DFT results

compound & space group & theory & remark & energy of formation [eV per atom] \\
\hline
intermetallic Y2Al & Pnma, No. 62 & optB88-vdW & doubtful: it includes the strain energy of another functional's geometry & -0.4 \\
intermetallic V3Mo3Al & P-1, No. 2 & r2SCAN meta-GGA & - & -0.1 \\
YVGe (yttrium vanadium germanide) & P4/nmm, No. 129 & GGA-PBEsol & - & -0.6 \\
LiRuO3 (lithium ruthenium oxide) & Pnma, No. 62 & r2SCAN meta-GGA & - & -1.4 \\
intermetallic Rh5Sn & Cmmm, No. 65 & SevenNet-l3i5 (machine-learned potential) & - & -0.2 \\
Cr4CuTe8 (chromium copper telluride) & F-43m, No. 216 & r2SCAN meta-GGA & - & -0.4 \\
BaPbTiNbO6 & I4/mmm, No. 139 & GGA-PBEsol & - & -2.7 \\
Mo3PbO8 (molybdenum lead oxide) & Immm, No. 71 & HSE06 hybrid DFT & doubtful: it includes the strain energy of another functional's geometry & -1.6 \\
Pb4Cd2S3Se3 & C2/m, No. 12 & r2SCAN+rVV10+SOC & doubtful: it includes the strain energy of another functional's geometry & -0.6 \\
Ga2MnWO8 (gallium manganese tungsten oxide) & Cmmm, No. 65 & r2SCAN+rVV10 & doubtful: it includes the strain energy of another functional's geometry & -2.2 \\
Nb4N5 (niobium nitride) & I4/m, No. 87 & GGA-PBEsol & - & -1.3 \\
MnFe2Co4Pd2 & P3m1 & GGA-PBEsol & - & 0.1 \\
La2Ag2SiSn & P3m1, No. 156 & GGA-PBEsol & - & -0.6 \\
AuCu4 & I4/mmm & HSE06 hybrid DFT & doubtful: it includes the strain energy of another functional's geometry & 0.0 \\
In4Ga4Se7Te & Pm, No. 6 & DFT-LDA & doubtful: it includes the strain energy of another functional's geometry & -0.5 \\
FeCo3 & P-3m1 & GGA-PBEsol & - & 0.0 \\
Ti3Pd3GeSi2 & Imm2, No. 44 & optPBE-vdW & doubtful: it includes the strain energy of another functional's geometry & -0.6 \\
K2SCl6 & C2/m, No. 12 & PET-OMAD-S (machine-learned potential) & - & -1.1 \\
MnFeS3 (manganese iron sulfide) & P2_1/m, No. 11 & HSE06 hybrid DFT & doubtful: it includes the strain energy of another functional's geometry & -0.3 \\
Au6CuSn12 & R-3 & GGA-PBEsol & - & -0.1 \\
Sc2SbBi & Pbcm, No. 57 & r2SCAN+SOC & doubtful: it includes the strain energy of another functional's geometry & -1.0 \\
Sc8Pt6SnGe & Fmm2 & TM & - & -1.0 \\
TaNb3S8 (tantalum niobium sulfide) & R-3m, No. 166 & mBEEF & doubtful: it includes the strain energy of another functional's geometry & -1.0 \\
intermetallic Ti8In & I4/mmm, No. 139 & r2SCAN meta-GGA & - & -0.1 \\
hexagonal CsVCl3 & P63/mmc & GGA-PBEsol & not the ground state & -1.6 \\
intermetallic V5RuFe4 & P4/mmm, No. 123 & MACE-MPA-0 (machine-learned potential) & - & -0.1 \\
Bi4TeSe3S2 & Cm, No. 8 & PET-MAD-S 1.6+D3(BJ) (machine-learned potential) & - & -0.5 \\
intermetallic Mg2Y3Au3Zn & Amm2, No. 38 & r2SCAN meta-GGA & - & -0.8 \\
Sr2Cu2SbAs & Imma & HSE06 hybrid DFT & doubtful: it includes the strain energy of another functional's geometry & -0.8 \\
LiBeN (lithium beryllium nitride) & P2_1/c, No. 14 & PBEsol+D3(BJ) & doubtful: it includes the strain energy of another functional's geometry & -0.9 \\
K2NaBP2 & C2/m, No. 12 & DFT-LDA & - & -0.4 \\
intermetallic Ca2Cu2Ga & C2/c, No. 15 & HSE06 hybrid DFT & doubtful: it includes the strain energy of another functional's geometry & -0.3 \\